Relaxed structures from a DFT study of Cu substituting for Mo at the (103)[010] symmetric tilt grain boundary in C11b MoSi2

They can include metastable forms and reference structures, such as a clean host or a free molecule. Learned potentials proposed many of the starting structures, and made any amorphous part.

A periodic cell (CuMo59Si120), relaxed in r2SCAN with the first 15 atoms held:
180
Lattice="8.0044 6.1925 0 -8.0044 6.1925 0 0 0 24.2458" pbc="T T T"
Si -2.401 2.335 0
Si 0.8 2.334 0
Mo -4.002 4.344 0
Mo -0.8 4.344 0
Mo 2.401 4.343 0
Mo 5.603 4.344 0
Si -5.603 6.363 0
Si -2.401 6.364 0
Si 0.8 6.364 0
Si 4.002 6.364 0
Si 7.204 6.364 0
Si -4.002 8.527 0
Si -0.8 8.527 0
Si 2.401 8.527 0
Mo 0.8 10.536 0
Mo -0.786 1.863 2.023
Si -2.394 3.918 2.019
Si 0.807 3.918 2.018
Si 4.009 3.918 2.017
Si -7.196 5.999 2.017
Si -3.993 5.999 2.017
Si -0.793 5.999 2.017
Si 2.41 5.999 2.017
Si 5.611 6 2.017
Mo -5.588 8.056 2.02
Mo -2.386 8.056 2.025
Mo 0.815 8.055 2.02
Mo 4.017 8.056 2.023
Si -0.793 10.111 2.018
Si 2.409 10.111 2.018
Si 0.811 1.44 4.026
Mo -5.593 5.583 4.04
Mo -2.394 5.583 4.043
Mo 0.806 5.583 4.041
Mo 4.008 5.582 4.037
Mo 7.213 5.581 4.037
Si -3.995 7.631 4.026
Si -0.793 7.631 4.026
Si 2.406 7.632 4.027
Si 5.611 7.631 4.027
Si -2.393 9.72 4.049
Si -3.994 3.523 4.054
Si -0.792 3.522 4.054
Si 2.409 3.524 4.05
Si 0.809 9.717 4.051
Si -3.995 5.151 6.046
Si -0.794 5.151 6.046
Si 2.4 5.155 6.034
Si 5.61 5.158 6.043
Si 0.816 11.347 6.035
Si -0.788 1.047 6.066
Mo -2.395 3.092 6.066
Mo 0.81 3.097 6.059
Mo 4.011 3.102 6.066
Si -5.595 7.238 6.078
Si -2.394 7.23 6.071
Si 0.808 7.239 6.078
Si 4.006 7.24 6.066
Mo -0.796 9.294 6.067
Mo 2.405 9.289 6.06
Si -2.395 8.842 8.028
Si -0.788 2.669 8.067
Si 2.412 2.676 8.075
Si -5.589 4.761 8.083
Si -2.395 4.75 8.095
Si 0.8 4.761 8.082
Si 3.965 4.779 8.055
Mo -7.19 6.805 8.084
Mo -3.989 6.812 8.093
Mo -0.802 6.813 8.093
Mo 2.4 6.806 8.084
Mo 5.61 6.808 8.072
Si 0.802 8.869 8.076
Si 4.002 8.862 8.068
Si -0.752 10.971 8.058
Cu 5.603 4.405 9.816
Si -2.396 2.281 10.095
Si 0.806 2.268 10.108
Mo -4.013 4.328 10.094
Mo -0.77 4.328 10.094
Mo 2.431 4.332 10.114
Si -5.593 6.395 10.108
Si -2.397 6.384 10.12
Si 0.8 6.395 10.108
Si 4.027 6.379 10.105
Si 7.186 6.377 10.108
Si -3.974 8.478 10.129
Si -0.822 8.48 10.129
Si 2.405 8.461 10.109
Mo 0.788 10.524 10.118
Mo -0.806 1.851 12.119
Si 3.971 3.847 12.131
Si -2.402 3.866 12.126
Si 0.803 3.859 12.133
Si -7.207 6.004 12.137
Si -4.008 5.998 12.126
Si -0.794 5.999 12.126
Si 2.405 6.005 12.134
Si 5.604 6.052 12.107
Mo -5.609 8.031 12.127
Mo -2.401 8 12.142
Mo 0.805 8.031 12.128
Mo 4.008 8.044 12.118
Si -0.772 10.042 12.129
Si 2.398 10.052 12.135
Mo 5.598 4.342 14.026
Si -2.407 2.27 14.148
Si 0.791 2.271 14.149
Si -2.407 6.377 14.141
Si 3.993 6.391 14.145
Si 7.204 6.391 14.146
Si -4.016 8.457 14.143
Si -0.795 8.457 14.143
Si 2.4 8.463 14.149
Mo -4.01 4.323 14.15
Mo -0.812 4.323 14.15
Mo 2.389 4.32 14.173
Si -5.608 6.377 14.152
Si 0.794 6.377 14.151
Mo 0.798 10.513 14.177
Si -0.806 2.665 16.183
Si 2.392 2.664 16.182
Si -5.607 4.749 16.162
Si 0.791 4.749 16.162
Si -2.408 4.751 16.158
Si 3.988 4.752 16.154
Mo -7.212 6.8 16.165
Mo -4.007 6.806 16.163
Mo -0.809 6.805 16.163
Mo 2.396 6.798 16.164
Mo 5.596 6.789 16.159
Si -2.408 8.86 16.174
Si 0.796 8.857 16.183
Si 3.995 8.857 16.183
Si -0.799 10.944 16.154
Si -0.809 1.037 18.172
Mo -2.409 3.091 18.185
Mo 0.792 3.092 18.189
Mo 4 3.094 18.18
Si -4.01 5.148 18.203
Si -0.809 5.148 18.203
Si 2.394 5.147 18.203
Si 5.595 5.148 18.2
Si -5.611 7.231 18.173
Si -2.409 7.231 18.173
Si 0.793 7.231 18.173
Si 3.995 7.229 18.172
Mo -0.812 9.286 18.181
Mo 2.395 9.285 18.189
Si 0.792 11.339 18.203
Si 0.792 1.435 20.218
Si -4.011 3.52 20.194
Si -0.809 3.52 20.194
Si 2.393 3.521 20.193
Mo -5.611 5.578 20.207
Mo -2.41 5.578 20.207
Mo 0.792 5.578 20.207
Mo 3.994 5.577 20.208
Mo 7.195 5.578 20.208
Si -4.011 7.628 20.217
Si -0.809 7.628 20.217
Si 2.393 7.628 20.218
Si 5.595 7.627 20.218
Si -2.41 9.714 20.193
Si 0.791 9.713 20.193
Mo -0.816 1.86 22.225
Mo 2.385 1.861 22.224
Si -2.409 3.916 22.226
Si 0.793 3.916 22.226
Si 3.994 3.916 22.226
Si -7.213 5.996 22.227
Si -4.011 5.996 22.228
Si -0.808 5.996 22.227
Si 2.393 5.996 22.227
Si 5.595 5.996 22.228
Mo -2.418 8.053 22.225
Mo 0.784 8.053 22.224
Mo 3.986 8.053 22.225
Si -0.808 10.109 22.226
Si 2.393 10.108 22.226

A periodic cell (CuMo59Si120), relaxed in r2SCAN with the first 15 atoms held:
180
Lattice="8.0044 6.1925 0 -8.0044 6.1925 0 0 0 24.2458" pbc="T T T"
Si -2.401 2.335 0
Si 0.8 2.334 0
Mo -4.002 4.344 0
Mo -0.8 4.344 0
Mo 2.401 4.343 0
Mo 5.603 4.344 0
Si -5.603 6.363 0
Si -2.401 6.364 0
Si 0.8 6.364 0
Si 4.002 6.364 0
Si 7.204 6.364 0
Si -4.002 8.527 0
Si -0.8 8.527 0
Si 2.401 8.527 0
Mo 0.8 10.536 0
Mo -0.801 1.861 2.025
Mo 2.402 1.861 2.026
Si -2.401 3.917 2.02
Si 0.801 3.917 2.02
Si 4.002 3.917 2.021
Si -7.204 5.998 2.02
Si -4.002 5.998 2.019
Si -0.799 5.998 2.019
Si 2.402 5.998 2.02
Si 5.604 5.998 2.02
Mo -2.401 8.054 2.027
Mo 0.8 8.054 2.026
Mo 4.002 8.054 2.026
Si -0.8 10.109 2.021
Si 2.401 10.11 2.02
Si 0.801 1.437 4.03
Mo -5.603 5.58 4.043
Mo -2.401 5.58 4.046
Mo 0.802 5.579 4.043
Mo 4.004 5.578 4.047
Mo 7.204 5.578 4.046
Si -4.002 7.629 4.031
Si -0.8 7.629 4.031
Si 2.401 7.629 4.031
Si 5.603 7.63 4.03
Si -4.003 3.522 4.054
Si -0.799 3.522 4.054
Si 2.404 3.522 4.057
Si -2.4 9.715 4.057
Si 0.8 9.714 4.057
Si 2.403 5.149 6.046
Si 5.604 5.149 6.049
Si -4.002 5.151 6.044
Si -0.799 5.151 6.044
Si 0.799 11.342 6.046
Si -0.8 1.038 6.077
Mo -2.401 3.092 6.069
Mo 0.802 3.093 6.069
Si -5.599 7.232 6.077
Si -2.4 7.237 6.075
Si 0.798 7.232 6.077
Si 4.004 7.231 6.077
Mo -3.999 9.287 6.074
Mo -0.802 9.286 6.074
Mo 2.401 9.286 6.069
Si -0.799 2.663 8.066
Si 2.401 2.666 8.067
Si -2.4 4.746 8.08
Si 4.003 4.747 8.101
Si -5.601 4.755 8.086
Si 0.8 4.754 8.086
Mo -7.202 6.8 8.086
Mo -3.993 6.806 8.103
Mo -0.808 6.807 8.103
Mo 2.402 6.8 8.086
Mo 5.604 6.781 8.113
Si -2.4 8.865 8.084
Si 0.802 8.858 8.068
Si 4.002 8.855 8.066
Si -0.8 10.939 8.101
Si -2.4 2.277 10.105
Si 0.801 2.277 10.093
Mo -4.001 4.333 10.095
Mo -0.798 4.333 10.094
Mo 2.415 4.324 10.105
Si -2.4 6.343 10.094
Si -5.614 6.384 10.096
Si 0.813 6.383 10.096
Si 3.989 6.395 10.109
Si 7.218 6.396 10.109
Si -4.013 8.472 10.102
Si -0.787 8.472 10.103
Si 2.403 8.469 10.094
Mo 0.789 10.516 10.106
Mo -2.401 10.52 10.173
Mo -0.786 1.863 12.123
Si 3.935 3.814 12.122
Si -2.401 3.867 12.123
Si 0.794 3.87 12.123
Si -7.201 6.008 12.123
Si -4.058 5.961 12.123
Si -0.743 5.961 12.123
Si 2.4 6.008 12.123
Si 5.604 6.081 12.123
Cu -2.401 7.855 12.123
Mo -5.62 8.031 12.123
Mo 0.818 8.031 12.123
Mo 3.989 8.055 12.123
Si -0.732 10.006 12.123
Si 2.409 10.062 12.123
Si -2.401 2.277 14.14
Mo 2.414 4.324 14.14
Si -5.615 6.383 14.15
Si 0.813 6.383 14.15
Si 3.99 6.395 14.136
Si 7.218 6.396 14.137
Si -4.014 8.471 14.143
Si -0.788 8.471 14.144
Mo -2.4 10.52 14.073
Mo 0.788 10.516 14.141
Si 0.8 2.277 14.152
Mo -4.003 4.333 14.151
Mo -0.8 4.333 14.152
Si -2.401 6.343 14.152
Si 2.402 8.469 14.152
Si 4.003 4.746 16.145
Mo -3.994 6.806 16.142
Mo -0.808 6.806 16.143
Mo 5.603 6.781 16.132
Si -0.8 10.939 16.145
Si -0.799 2.663 16.18
Si 2.401 2.666 16.178
Si -2.401 4.745 16.166
Si -5.602 4.754 16.16
Si 0.799 4.754 16.16
Mo -7.203 6.8 16.16
Mo 2.401 6.8 16.16
Si -2.401 8.865 16.162
Si 0.801 8.858 16.178
Si 4.002 8.855 16.18
Si -0.801 1.038 18.168
Mo -2.401 3.091 18.176
Mo 0.802 3.093 18.177
Si 2.403 5.149 18.2
Si 5.603 5.149 18.197
Si -4.003 5.151 18.201
Si -0.8 5.151 18.202
Si -5.6 7.232 18.169
Si -2.401 7.237 18.171
Si 0.797 7.231 18.169
Si 4.003 7.231 18.168
Mo -4 9.286 18.172
Mo -0.803 9.286 18.172
Mo 2.401 9.286 18.177
Si 0.799 11.342 18.2
Si 0.801 1.437 20.215
Si -4.003 3.522 20.192
Si -0.799 3.521 20.192
Si 2.403 3.522 20.189
Mo -5.603 5.579 20.203
Mo -2.401 5.579 20.2
Mo 0.801 5.579 20.202
Mo 4.003 5.578 20.2
Mo 7.203 5.578 20.199
Si -4.002 7.629 20.215
Si -0.8 7.629 20.215
Si 2.401 7.63 20.215
Si 5.604 7.63 20.215
Si -2.401 9.715 20.189
Si 0.799 9.714 20.189
Mo -0.8 1.861 22.22
Mo 2.402 1.861 22.22
Si -2.401 3.917 22.226
Si 0.801 3.917 22.225
Si 4.002 3.917 22.225
Si -7.204 5.998 22.226
Si -4.003 5.998 22.226
Si -0.8 5.998 22.226
Si 2.401 5.998 22.226
Si 5.603 5.998 22.226
Mo -2.402 8.054 22.218
Mo 0.8 8.054 22.22
Mo 4.003 8.054 22.22
Si -0.8 10.11 22.225
Si 2.401 10.11 22.226

A slab (CuMo59Si120), relaxed in r2SCAN with the first 15 atoms held:
180
Lattice="8.0044 6.1925 0 -8.0044 6.1925 0 0 0 35.27" pbc="T T F"
Si -2.403 2.334 18.648
Si 0.799 2.334 18.648
Mo -4.004 4.343 18.646
Mo -0.802 4.343 18.646
Mo 2.4 4.343 18.646
Mo 5.601 4.343 18.646
Si -5.604 6.364 18.648
Si -2.403 6.364 18.648
Si 0.799 6.364 18.648
Si 4 6.364 18.648
Si 7.202 6.364 18.648
Si -4.004 8.526 18.648
Si -0.802 8.526 18.648
Si 2.4 8.526 18.648
Mo 0.799 10.535 18.646
Si -2.4 3.867 6.497
Si 0.802 3.867 6.497
Si 4.004 3.867 6.497
Si -0.799 10.059 6.497
Si 2.403 10.06 6.497
Mo -0.796 1.835 6.613
Si -7.203 6.068 6.579
Si -4.002 6.068 6.578
Si -0.8 6.068 6.578
Si 2.402 6.068 6.578
Si 5.604 6.068 6.579
Mo -5.598 8.027 6.613
Mo -2.397 8.027 6.613
Mo 0.805 8.027 6.613
Mo 4.007 8.027 6.613
Si -2.399 2.271 8.514
Si 0.802 2.271 8.514
Mo -4.003 4.356 8.53
Mo -0.801 4.356 8.53
Mo 2.401 4.356 8.53
Mo 5.603 4.356 8.53
Si -5.602 6.413 8.541
Si -2.4 6.413 8.541
Si 0.802 6.413 8.541
Si 4.003 6.413 8.541
Si 7.205 6.413 8.541
Si -4 8.463 8.514
Si -0.798 8.463 8.514
Si 2.403 8.463 8.514
Mo 0.8 10.548 8.53
Si -5.602 4.768 10.541
Si -2.401 4.768 10.541
Si 0.801 4.768 10.541
Si 4.003 4.768 10.541
Si -0.8 10.96 10.541
Mo 0.801 0.631 10.582
Si -0.8 2.689 10.564
Si 2.402 2.689 10.564
Mo -4.002 6.824 10.582
Mo -0.8 6.824 10.582
Mo 2.402 6.824 10.582
Mo 5.604 6.824 10.582
Si -2.401 8.881 10.564
Si 0.801 8.881 10.564
Si 4.003 8.881 10.564
Si -0.8 1.048 12.569
Mo -2.401 3.104 12.588
Mo 0.801 3.104 12.588
Mo 4.003 3.104 12.588
Si -4.002 5.16 12.593
Si -0.8 5.16 12.593
Si 2.402 5.16 12.593
Si 5.604 5.16 12.593
Si -5.602 7.24 12.569
Si -2.401 7.24 12.569
Si 0.801 7.24 12.569
Si 4.003 7.24 12.569
Mo -0.8 9.297 12.588
Mo 2.402 9.297 12.588
Si 0.801 11.353 12.593
Si 0.8 1.442 14.615
Si -4.002 3.527 14.589
Si -0.8 3.527 14.589
Si 2.402 3.527 14.589
Mo -5.603 5.584 14.613
Mo -2.401 5.584 14.613
Mo 0.801 5.584 14.613
Mo 4.003 5.584 14.613
Mo 7.204 5.584 14.613
Si -4.002 7.634 14.615
Si -0.8 7.634 14.615
Si 2.402 7.634 14.615
Si 5.603 7.634 14.615
Si -2.401 9.72 14.589
Si 0.801 9.72 14.589
Mo -0.799 1.863 16.63
Mo 2.402 1.863 16.63
Si -2.401 3.918 16.625
Si 0.801 3.918 16.625
Si 4.002 3.918 16.625
Si -7.204 5.997 16.627
Si -4.002 5.997 16.627
Si -0.8 5.997 16.627
Si 2.401 5.997 16.627
Si 5.603 5.997 16.627
Mo -2.4 8.055 16.631
Mo 0.802 8.055 16.63
Mo 4.003 8.056 16.63
Si -0.8 10.111 16.625
Si 2.401 10.111 16.625
Mo -0.805 1.863 20.664
Mo 2.397 1.863 20.664
Si -2.405 3.919 20.668
Si 0.796 3.92 20.668
Si 3.998 3.92 20.667
Si -7.207 5.997 20.668
Si -4.005 5.997 20.667
Si -0.804 5.997 20.667
Si 2.399 5.997 20.668
Si 5.6 5.998 20.667
Mo -2.406 8.056 20.665
Mo 0.795 8.055 20.663
Mo 3.997 8.056 20.664
Si -0.802 10.112 20.667
Si 2.399 10.112 20.668
Si 0.799 1.442 22.681
Si -4.006 3.521 22.709
Si -0.803 3.521 22.709
Si 2.397 3.524 22.703
Mo -5.606 5.586 22.685
Mo -2.405 5.585 22.687
Mo 0.797 5.586 22.684
Mo 3.998 5.583 22.682
Mo 7.202 5.583 22.682
Si -4.006 7.633 22.679
Si -0.804 7.633 22.679
Si 2.396 7.635 22.681
Si 5.6 7.633 22.682
Si -2.405 9.722 22.697
Si 0.798 9.717 22.703
Si -0.802 1.052 24.729
Mo -2.405 3.098 24.699
Mo 0.802 3.107 24.693
Mo 4.006 3.115 24.699
Si -4.006 5.159 24.709
Si -0.803 5.159 24.709
Si 2.387 5.167 24.697
Si 5.6 5.163 24.705
Si -5.608 7.247 24.732
Si -2.405 7.234 24.719
Si 0.799 7.247 24.731
Si 3.997 7.244 24.729
Mo -0.81 9.308 24.7
Mo 2.393 9.3 24.693
Si 0.808 11.36 24.697
Mo 0.794 0.638 26.748
Si -0.807 2.701 26.739
Si 2.42 2.693 26.739
Si 3.953 4.784 26.714
Mo -4 6.834 26.735
Mo -0.809 6.834 26.735
Mo 2.401 6.829 26.748
Mo 5.6 6.802 26.75
Si -2.404 8.827 26.689
Si 0.777 8.885 26.74
Si 4.002 8.893 26.74
Si -0.757 10.976 26.715
Si -5.616 4.742 26.767
Si -2.404 4.748 26.774
Si 0.807 4.743 26.767
Cu 5.599 4.336 28.434
Si -2.402 2.325 28.715
Si 0.797 2.367 28.695
Mo -4.018 4.317 28.656
Mo -0.789 4.317 28.656
Mo 2.456 4.313 28.672
Si -4.048 8.476 28.738
Si -0.762 8.475 28.735
Si 2.397 8.558 28.699
Mo 0.744 10.506 28.672
Si -5.618 6.323 28.8
Si 0.812 6.323 28.802
Si -2.405 6.421 28.796
Si 3.965 6.369 28.787
Si 7.234 6.364 28.788
